Calculated properties

crystal  space group  theory  result
Li₂ZrTeO₆  R3, No. 146  r2SCAN meta-GGA  rms displacement at 298 K (O, c) 0.081 Å; rms displacement at 298 K (O, perpendicular to c) 0.075 Å
CrW2Se2S4  R3m  r²SCAN+rVV10  energy of formation -0.78 eV/atom